Simulation summary

tetragonal AgCd₂GaTe₄ in I-42m | perturbation theory (r2SCAN) | electronic permittivity, as AMSET was given it 8.5
Y3Au4Ga7 in Immm | r2SCAN meta-GGA | density 9.53 g/cm³ | energy above competing phases 41 meV/atom | cohesive energy 3.92 eV/atom | states at Fermi level 0.30 per eV per atom
antifluorite Li₂O | r2SCAN0 | formation energy -2.0 eV/atom [observed: formation enthalpy -142.4 kcal/mol (fluorite type, 298 K)]
CaCuSeF in P4/nmm | DD-r2SCANH with spin-orbit coupling | calculated band gap 3.1 eV
Tb2SnSe4 in P2/m | HSE06 hybrid DFT | formation energy -1.6 eV/atom
Cu3TiTe4 in P-43m | r2SCAN meta-GGA | width of the hyperbolic range of photon energy 0.00 eV | chroma C* 12 | lightness L* 69 | redness a* -6 | yellowness b* 11 | least plasma energy over polarisations 2.30 eV
ZnCrP2O7 in P-1 | Boltzmann equation in r2SCAN+U (remark: without scattering by spins) | ratio of the best direction's lattice thermal conductivity to the worst's at 300 K by the Boltzmann equation in r2SCAN+U 2.04 | lattice thermal conductivity in its worst direction at 300 K by the Boltzmann equation in r2SCAN+U 1.68 W/(m K) | mean lattice thermal conductivity at 300 K by the Boltzmann equation in r2SCAN+U 2.76 W/(m K) | mean lattice thermal conductivity in r2SCAN+U at 300 K in grains of 50 nm 2.1 W/(m K)
orthorhombic MgGaO(BO₃) in Pnma | Boltzmann equation in r2SCAN | share of the lattice thermal conductivity that is tunnelling between modes at 300 K by the Boltzmann equation in r2SCAN 6.05 % | ratio of the best direction's lattice thermal conductivity to the worst's at 300 K by the Boltzmann equation in r2SCAN 1.64 | lattice thermal conductivity in its worst direction at 300 K by the Boltzmann equation in r2SCAN 6.31 W/(m K) | mean width of the phonons, as a share of their frequency, at 300 K by the Boltzmann equation in r2SCAN 1.90 % | mean lattice thermal conductivity at 300 K by the Boltzmann equation in r2SCAN 7.98 W/(m K)